Pt2CoAl4 intermetallic [P4/mmm] by MS1 => near-Fermi-level density of states (DOS, window half-width ≈ 0.2 eV) 0.261 states/eV per atom, spin polarisation near the Fermi level 21.00 %, largest local magnetic moment (spin contribution) 1.458 μ_B
titanium tungsten ruthenium silicide TiWRu2Si4 [P2/m], on the lattice of TiWNi2Si4 by r²SCAN => near-Fermi-level density of states (DOS, window half-width ≈ 0.2 eV) 0.591 states/eV per atom
copper indium bismuth selenide CuIn2BiSe2 [I-4m2] by HSE06 => calculated E_gap 0.0 eV
geikielite (magnesium titanate) [R-3], -3% uniaxial strain along [0001] by LDA => calculated E_gap 3.6 eV; vs experiment: unstrained MgTiO3 (geikielite, R-3): band gap = 3.7 eV
calcium nickel nitride Ca3NiN3 [Cmcm] by SevenNet-l3i5 (machine-learned potential) => bulk elastic modulus 70 GPa
NSe2 [Im-3] by MACE-MPA-0+D3(BJ) (machine-learned potential) => average volume per atom 27 Å3/atom
Ti2InGa intermetallic [P4/mmm] by r²SCAN => elastic Debye temperature θD 407.1 K
C4H5NO4S [P-1], +2% biaxial strain in the (100) plane by HISS => calculated Eg^dir 5.471 eV